DFT results

Cl grain-boundary diffusion in the Σ = 11 (113)[1-10] symmetric tilt GB of FCC Ag was studied in RPBE (remark: the same calculation in r2SCAN missed its lab check), where its Em(Cl_Ag–V_Ag) along [1-10] equals 0.54 eV, its Em(Cl_Ag–V_Ag) along [33-2] equals 0.78 eV, its Em(Cl_i) along [1-10], interstitial or interstitialcy equals 0.25 eV and its Em(Cl_i) along [33-2], interstitial or interstitialcy equals 0.42 eV.